4H-silicon carbide, F at an interstitial site adjacent to a vanadium-for-Si substitution, lowest-energy configuration for each charge state by hybrid DFT (HSE06) (remark: not checked against measurements) -> relaxation volume (charge -1, Fermi level at the valence band top) 12.2 Å³, relaxation volume (charge -1, Fermi level at the conduction band bottom) 11.9 Å³, slope of the formation energy with tensile biaxial strain in the (001) plane (charge -1, Fermi level at the valence band top) -293 meV/%, slope of the formation energy with tensile strain under uniaxial stress along [100] (charge -1, Fermi level at the valence band top, minimum over orientations) -126 meV/%, slope of the formation energy with tensile strain under uniaxial stress along [100] (charge -1, Fermi level at the valence band top, maximum over orientations) -96 meV/%
wurtzite gallium nitride in P6₃mc, Mg_Ga-B_Ga complex, lowest-energy configuration for each charge state by hybrid DFT (HSE06) (remark: not checked against measurements) -> relaxation volume (charge 0) -3.6 Å³, slope of the formation energy with tensile biaxial strain in the (001) plane (charge 0) 0 meV/%, slope of the formation energy with tensile strain under uniaxial stress along [100] (charge 0, minimum over orientations) -25 meV/%, slope of the formation energy with tensile strain under uniaxial stress along [100] (charge 0, maximum over orientations) 40 meV/%
o-hafnium oxide in Pca2₁, V_O-La_Hf complex, lowest-energy configuration for each charge state by hybrid DFT (HSE06) (remark: not checked against measurements) -> relaxation volume (charge +1, Fermi level at the valence band top) 8.7 Å³, relaxation volume (charge +1, Fermi level at the conduction band bottom) 10.1 Å³, slope of the formation energy with tensile biaxial strain in the (001) plane (charge +1, Fermi level at the valence band top) -124 meV/%, slope of the formation energy with tensile strain under uniaxial stress along [100] (charge +1, Fermi level at the valence band top) -77 meV/%
theta-alumina, Mg_Al-Mg_Al complex, lowest-energy configuration for each charge state by hybrid DFT (HSE06) (remark: not checked against measurements) -> relaxation volume (charge 0) 12.3 Å³
monoclinic ZrO2 in P21/c, Si on Zr's site next to Sr on Zr's site, in its lowest form at each charge by DFT (r2SCAN) (remark: not checked against measurements) -> relaxation volume (charge -2, Fermi level at the valence band top) 23.0 Å³, relaxation volume (charge -2, Fermi level at the conduction band bottom) 22.7 Å³, slope of the formation energy with tensile biaxial strain in the (001) plane (charge -2, Fermi level at the valence band top) -132 meV/%, slope of the formation energy with tensile strain under uniaxial stress along [100] (charge -2, Fermi level at the valence band top) -158 meV/%
tetragonal rutile tin dioxide, Mnᵢ defect, most stable configuration on the diffusion path by hybrid DFT (HSE06) (remark: not checked against measurements) -> relaxation volume (charge +2, Fermi level at the valence band top) 11.9 Å³, relaxation volume (charge +2, Fermi level at the conduction band bottom) 29.6 Å³
alpha-quartz silica, Sn_Si-F_O complex, lowest-energy configuration for each charge state by DFT (r2SCAN) (remark: not checked against measurements) -> relaxation volume (charge +1, Fermi level at the valence band top) 6.8 Å³, relaxation volume (charge +1, Fermi level at the conduction band bottom) 21.7 Å³, slope of the formation energy with tensile biaxial strain in the (001) plane (charge +1, Fermi level at the valence band top) -26 meV/%, slope of the formation energy with tensile strain under uniaxial stress along [100] (charge +1, Fermi level at the valence band top, minimum over orientations) -65 meV/%, slope of the formation energy with tensile strain under uniaxial stress along [100] (charge +1, Fermi level at the valence band top, maximum over orientations) 52 meV/%
zinc-blende GaAs in F-43m, Hf on Ga's site, in its lowest form at each charge by hybrid DFT (HSE06) -> relaxation volume (charge +1, Fermi level at the valence band top) 13.5 Å³, relaxation volume (charge +1, Fermi level at the conduction band bottom) 32.3 Å³, slope of the formation energy with tensile biaxial strain in the (001) plane (charge +1, Fermi level at the valence band top) -70 meV/%, slope of the formation energy with tensile strain under uniaxial stress along [110] (charge +1, Fermi level at the valence band top) -34 meV/%